- YAu8Al4 in P-1, Y_Au^{0} defect (next to 4 Al, 5 Au and 1 Y), 26-atom host supercell: DFT-r2SCAN density of states N(E) averaged over approximately E_F ± 0.4 eV 0.302 states/eV per atom
- La2Ag3Zn4In in P-4m2: vdW-DF density of states N(E) averaged over approximately E_F ± 0.4 eV 0.708 states/eV per atom
- FeRuCoNi in Fmmm: DFT-PBEsol density of states N(E) averaged over approximately E_F ± 0.4 eV 1.270 states/eV per atom, spin polarization near the Fermi level 0.31 %, largest atomic spin magnetic moment 2.381 Bohr magnetons, energy relative to the composition-weighted average of Ru2CoNi and Fe2CoNi in their Pmmm forms -2.379 meV per atom
- L12 Ni3Sn in Pm-3m, Ta substituting for Sn, 1 in 8: r2SCAN+SOC density of states N(E) averaged over approximately E_F ± 0.4 eV 0.596 states/eV per atom
- Hf3Zr2C4N in R-3m: rev-vdW-DF2 density of states N(E) averaged over approximately E_F ± 0.4 eV 0.166 states/eV per atom
- Ti3Ag2Al in P4/mmm: GAM density of states N(E) averaged over approximately E_F ± 0.4 eV 1.139 states/eV per atom, spin polarization near the Fermi level 1.20 %, largest atomic spin magnetic moment 0.521 Bohr magnetons
- ZrPd14Bi in P4/mmm: r2SCAN+D3(BJ)+SOC density of states N(E) averaged over approximately E_F ± 0.4 eV 0.934 states/eV per atom
- Pd3Se4 in R-3m, S_Se defect (site 1 of 2), 1 of 16 replaced: DFT-r2SCAN density of states N(E) averaged over approximately E_F ± 0.4 eV 0.377 states/eV per atom